Simulation summary

We ran DFT-PBEsol on triclinic Mo2TiHfO10 in P-1, #2 and found that its static dielectric constant is 32.4.

When rhombohedral NiTi2ScO6 in R3, #146 is calculated with hybrid DFT (HSE06) (remark: doubtful), the magnetic moment is 0.10 μB per atom.

We ran DFT (r2SCAN) on CdPtPd2 in P4/mmm and found that its bulk modulus is 171 GPa.

When Ga3BN2As2 in Pm is calculated with DFT (r2SCAN), the mean distance from the B site to its first shell of neighbours is 1.537 Å.

We ran DFT-PBEsol on orthorhombic Ni3B2 in Imma, #74 and found that its computed band gap is 0.00 eV.

When antiperovskite SnBa3O in Pm-3m, #221 (+3% biaxial strain in the (001) plane, other dimensions held) is calculated with r2SCANh+SOC, the computed smallest direct gap is 0.346 eV, the energy relative to the unstrained cell is 17.93 meV/atom and the mean in-plane stress, positive in tension is 2.625 GPa.

We ran vdW-DF2 on delafossite CuYO2 in R-3m, #166 (+1% biaxial strain in the (0001) plane) and found that its computed smallest direct gap is 3.002 eV.

When triclinic C9H9NO2 in P-1, #2 (+2.4% biaxial strain in the (001) plane, other dimensions held) is calculated with HSE06+D3, the mean distance to the nearest neighbour is 1.132 Å, the shortest distance from N to its first shell of neighbours is 1.010 Å and the longest distance from N to its first shell of neighbours is 1.023 Å.

When cubic LuF3 in Pm-3m, #221 (-1.2% uniaxial strain along [001]) is calculated with HSE06@PBE, the computed smallest direct gap is 9.437 eV.

We ran DFT-PBEsol on M-Nb2O5 in I4/mmm (-2% uniaxial strain along [110]) and found that its lowest optical phonon at the zone centre (negative if imaginary) is -114.0 cm⁻¹.

When C14H12O8S4 in P-1 is calculated with r2SCAN+D3(BJ) (remark: doubtful), the electron effective mass is 3.21 electron masses.

We ran RPA@r2SCAN on monoclinic Nb2Hf2C3 in C2/m, #12 and found that its formation energy is -0.83 eV per atom.

When HfZrPt2Pd4 in P4/mmm is calculated with WC, the density of states within about 0.2 eV of the Fermi level is 0.275 states/eV per atom.

We ran DFT (r2SCAN) on tetragonal Au4NbMg3 in P4/mmm, #123 and found that its density is 11.38 g/cm³, its mean distance to the nearest neighbour is 2.831 Å, its lattice constant a is 3.109 Å, its lattice constant c is 14.40 Å and its mean distance from the Nb site to its 14 nearest neighbours is 3.063 Å.

When triclinic C6H11NO5 in P1, #1 (at 2 GPa) is calculated with vdW-DF3-opt1, the computed smallest direct gap is 4.545 eV.

We ran optPBE-vdW on rhombohedral OsNa2Cl6 in R-3, #148 (-1.5% biaxial strain in the (0001) plane, other dimensions held) and found that its largest spin moment on one atom is 1.447 μB, its energy relative to the unstrained cell is 2.708 meV/atom and its mean in-plane stress, positive in tension is -0.828 GPa.

We ran hybrid DFT (HSE06) on trigonal VSn2Ga3Ca3O14 in P321, #150 (on the lattice of Ca3Al3Sn2VO14) and found that its computed band gap is 3.23 eV.

We ran PET-OMat-S (machine-learned potential) on tetragonal Sn4CuPt3Sr2 in P-4m2, #115 and found that its lowest optical phonon at the zone centre (negative if imaginary) is -38.00 cm⁻¹.

When NaAs4N3O6 in P6/mmm is calculated with HSE06+D3(BJ) (remark: doubtful: it includes the strain energy of another functional's geometry), the formation energy is -0.88 eV per atom.

We ran MS-PBEl on rhombohedral ZnPt4Zr2Mg in R-3m, #166 (remark: doubtful: it includes the strain energy of another functional's geometry) and found that its formation energy is -0.93 eV per atom.

When orthorhombic GeSi4C in Imm2, #44 is calculated with AM05, the density of states within about 0.2 eV of the Fermi level is 0.030 states/eV per atom.

We ran PBEsol+DMFT on tetragonal Au2Cr in I4/mmm, #139 (+2.4% uniaxial strain along [001]) and found that its computed band gap is 0.00 eV.

We ran hybrid DFT (HSE06) on rhombohedral Tl4Ca2SrO9 in R32, #155 and found that its computed band gap is 1.17 eV.

We ran DFT-PBEsol on monoclinic Ti3V2Si4 in P21/c, #14 (+0.75% biaxial strain in the (001) plane) and found that its density of states within about 0.4 eV of the Fermi level is 0.538 states/eV per atom, its energy relative to the unstrained cell is 1.798 meV/atom and its mean in-plane stress, positive in tension is 2.692 GPa.

When Ga3AsSb2 in Cm is calculated with BEEF-vdW, the formation energy is 0.04 eV per atom.

We ran MACE-MPA-0 (machine-learned potential) on orthorhombic IrCuMo4WTa in Pmm2, #25 (+1% biaxial strain in the (010) plane) and found that its volume is 15.7 Å³ per atom.

When Mn2FePtNi2 in P3m1 is calculated with SOGGA, the volume is 12.1 Å³ per atom.

We ran PBE0 on InSc4N5 in I4/m (-0.75% biaxial strain in the (001) plane) and found that its computed smallest direct gap is 3.193 eV.

We ran SevenNet-0 (machine-learned potential) on rhombohedral Al2Ga5As3Sb4 in R3m, #160 (remark: without LO-TO splitting) and found that its highest zone-center phonon is 315 cm⁻¹.

When C6F8O4 in P-1 (+3% uniaxial strain along [100], other dimensions held) is calculated with rVV10, the energy relative to the unstrained cell is 0.654 meV/atom and the uniaxial stress, positive in tension is 0.546 GPa.

When orthorhombic PdRb2F3Cl in Amm2, #38 is calculated with hybrid DFT (HSE06), the computed band gap is 3.60 eV.

When orthorhombic ZnPdIrCa2 in Imm2, #44 is calculated with vdW-DF2 (remark: doubtful: it includes the strain energy of another functional's geometry), the formation energy is -0.74 eV per atom.